Simulation summary

Compound, Space group, Case, Method, Remark, Result
solid CuCl2, C2/m, etch reaction CuCl2(s) + 2 N2H4(g) → CuCl2(N2H4)2(g), HSE06-D3(BJ)//r²SCAN+rVV10, only r2SCAN+rVV10 has a lab check's verdict, overall reaction energy per atom removed -0.45 eV
H/Si(100)-(2×1) at one H per dimer atom, -, "reaction Si-H* + Hf(MeCp)2Me(OMe) → Si-Hf(MeCp)2(OMe)* + CH4 (Hf(MeCp)2Me(OMe) = methoxo(methyl)bis(methylcyclopentadienyl)hafnium), lateral cell area: 1.18 nm²", rev-vdW-DF2//r²SCAN+rVV10, not checked against measurements; the gaseous product is hardly bound there, reaction energy (from the separated reactants to the adsorbed products) -0.57 eV
"InGaZnO4 (amorphous, bare surface)", -, "surface In atom (bonded to 4 O, and to O of the adsorbate; 1.2 Å below the adsorbate-free surface's top heavy atom) beside intact adsorbed RuO4, 0.86 nm⁻² coverage", r²SCAN ΔSCF on r²SCAN+rVV10 geometries, "its lab check passed, but had no case like this; one small patch, and a learned potential made the glass", core-level In 3d5/2 binding-energy shift (relative to the substrate's own line) 0.20 eV; initial-state part of the In 3d5/2 shift (relative to the substrate's own line) 0.14 eV; final-state (screening) part of the In 3d5/2 shift (relative to the substrate's own line) 0.06 eV
ligand exchange between [TaF4(OH)2]⁻ and HF yielding [TaF5(OH)]⁻ and H2O in aqueous solution, -, -, DLPNO-CCSD(T)/CBS//B3LYP-D4 plus ωB97M-V/SMD solvation with no outer waters, "not checked against measurements, and ωB97M-V/SMD's mean absolute error on binding constants is 8.1 log units", log10 of the equilibrium constant at 25 °C 7.7
an isolated pair of neutral F and Sb atoms, -, "lowest electronic state found, head-on collision, by centre-of-mass energy", scalar-relativistic MP2, not checked against measurements, distance of closest approach (at 1 eV) 1.482 Å; distance of closest approach (at 3 eV) 1.433 Å; distance of closest approach (at 10 eV) 1.321 Å; distance of closest approach (at 30 eV) 1.163 Å; distance of closest approach (at 100 eV) 0.942 Å; distance of closest approach (at 300 eV) 0.705 Å
surface reaction N2H4(ads) → 2 NH2(ads) on Mo(110) with 1.7 preadsorbed Cp ligands per nm², -, simulation cell of 1.75 nm² in the surface plane, rev-vdW-DF2, not checked against measurements, reaction energy (each species adsorbed separately) -2.78 eV
"1T-HfSe2 monolayer, free-standing, with one top-side Se point vacancy and one Ag atom", -, "adsorbed from above, 47-atom sheet supercell", r²SCAN+rVV10, the spin state depends on the k-mesh, highest filled level relative to the vacuum (on the atom's side) -4.91 eV; lowest empty level relative to the vacuum (on the atom's side) -4.80 eV
non-crystalline HfO2 with 6.7 surface OH groups per square nanometer, -, "reaction AsH3 → AsH2* + H* (with the H going to the surface's O), lateral cell area: 1.19 nm²", r²SCAN+rVV10, not checked against measurements; one patch of a glass that a learned potential made; other bonds change too, reaction energy (from the separated reactants to the adsorbed products) 0.07 eV
amorphous-phase Si2N2O, -, "reaction Si-N + HF → Si-F + H-N of one molecule with one Si-N bond, for one 1.75 Å Si–N bond chosen for its low-energy transition state, attacked Si coordinated by 4 N, leaving N by 3 Si, Si–N–Si angles 115° and 154° to that bond", r²SCAN+rVV10, this method missed its lab check on reaction energies; a learned potential made the glass; the attacked bond doesn't fully break, "free energy of reaction (each gas at 1 bar, 25 °C) 0.28 eV; free energy of reaction (each gas at 1 bar, 400 °C) 0.87 eV; free energy of reaction (each gas at 1 bar, 900 °C) 1.64 eV"
"the aqueous conversion of [In(SO3)(H2O)5]⁺ (pentagonal bipyramidal, singlet, ligand bound by 2 O) to [In(SO3)(H2O)4]⁺ (octahedral, singlet, ligand bound by 2 O)", -, "balanced by liquid water; ligand, in any protonation state: sulfite", LC-ωPBE-D3(BJ)/SMD//B3LYP-D4 with no outer waters, not checked against measurements, standard Gibbs energy change at 25 °C -3.8 kJ/mol
"gas-phase electron–InH2I collision process yielding the InHI⁺ fragment ion, a neutral H atom and 2 free electrons", -, -, CCSD(T)//ωB97X-D3(BJ), not checked against measurements, thermochemical threshold energy at 0 K 9.93 eV
"m-Hf0.5Zr0.5O2 (010) slab in vacuum (P21/c, 6 cation layers)", -, "alternating Hf and Zr planes, -1.5% biaxial strain, clean surfaces", HSE06 on r²SCAN+rVV10 geometries, this method missed its lab check; the k-mesh can miss a band edge, "ionisation energy (from the bulk band edge, face with the higher vacuum level) 9.10 eV; ionisation energy (from the bulk band edge, face with the lower vacuum level) 9.07 eV"
alpha-GaN, -, "H in an interstitial position complexed with a Mg atom occupying a Ga lattice site, charge 0, atom: Mg with 4 N at 2.02 to 2.16 Å, part of the defect", PBEsol ΔSCF on r²SCAN geometries, "such values missed their lab check, which had only other elements; the frozen core may make Mg's shifts 10 to 20% too large", core-level Mg 2p binding-energy shift (relative to Mg on Ga's site at charge -1) 1.18 eV
amorphous In-Zn-O with In:Zn = 1:3, -, "Zn atom (neighbours O at 1.91, 1.94, 1.96 and 1.98 Å; nearest metal Zn at 2.91 Å; 2.41 Å from the defect) at interstitial H (charge +1; as a hydroxyl; nearest metals Zn at 2.4 Å, Zn at 2.4 Å, Zn at 2.5 Å, Zn at 2.9 Å and Zn at 2.9 Å)", r2SCAN, "not checked against measurements; a learned potential made the glass; without the cell's charged background, about 0.2 eV higher per unit of positive charge; with the core hole its sign may differ", initial-state Zn 1s binding-energy shift (relative to its element's mean in the defect-free film) 0.10 eV; initial-state Zn 1s binding-energy shift (relative to the same atom without the defect) 0.42 eV
β-Si3N4, P6_3/m, As atom occupying a Si lattice site, r²SCAN with HSE06 band edges, the host's gap may be too narrow; this method missed its lab check, transition level above valence band (+1/-1) 3.11 eV; transition level below conduction band (+1/-1) 2.66 eV
"Si:C (Fd-3m, [C] = 7.7×10²⁰ cm⁻³, 1.56% of Si sites)", -, "periodic dopants in charge state q = 0, undoped lattice parameters from r2SCAN, w/o SOC", LAK on r²SCAN geometries, not checked against measurements, "band velocity relative to the undoped band's (corrected for the array's band folding, conduction band, at the level that one electron per dopant would reach) 0.94; spectral weight kept by the unfolded band (conduction band, at the level that one electron per dopant would reach) 86 %; share of the band on C (conduction band, at the level that one electron per dopant would reach) 3.1 %; share of the band on the replaced atom before doping (conduction band, at the level that one electron per dopant would reach) 1.6 %"